{"compound": "CdHg3Zn2Se6", "space_group": "P1", "method": "CAM-B3LYP", "remark": "doubtful: it includes the strain energy of another functional's geometry", "formation energy referenced to the Imm2 phases of Cd2ZnSe3 and Hg2ZnSe3 [meV/atom]": 0.220}
{"compound": "Cd3HgZn2Se6", "space_group": "P1", "method": "DFT-HSE06", "remark": "doubtful: it includes the strain energy of another functional's geometry", "formation energy referenced to the Imm2 phases of Cd2ZnSe3 and Hg2ZnSe3 [meV/atom]": 0.350}